DFT-r2SCAN predicts that the Li2 Mg1 Ni1 (1 1 0) surface in F-43m, no. 216 (spin-paired calculation) has a work function Φ of 3.52 eV.
r2SCAN+rVV10 gives Ge4 Nb16 Rb1 Te16 in C2/m, no. 12 an atomic volume of 27.3 Å³/atom.
r2SCAN+rVV10 predicts that the La1 Se3 Y1 (0 0 1) surface in Fddd, no. 70 has a surface energy of 0.56 J/m2.
r2SCAN+rVV10 predicts that Al1 Rh2 S4 in C2/m, no. 12 has a magnetization M of 0.00 μB/atom.
DFT-r2SCAN gives the La23 O48 Ru1 (0 1 1) surface in Pm, no. 6 a surface energy of 0.73 J/m2.
DFT-r2SCAN predicts that F4 Hg1 Mg3 O2 in C2/m, no. 12 has a magnetization M of 0.00 μB/atom.
DFT-r2SCAN gives Rh3Pt4As8P6 in P21/c a density ρ of 8.85 g/cm3, an energy relative to competing phases of 48 meV/atom, a cohesive energy of 4.53 eV/atom and an electronic DOS g(E_F) of 0.18 per eV per atom.
DFT-r2SCAN predicts that C4 La1 Th3 in R-3m, no. 166 has an enthalpy of formation of -0.29 eV/atom.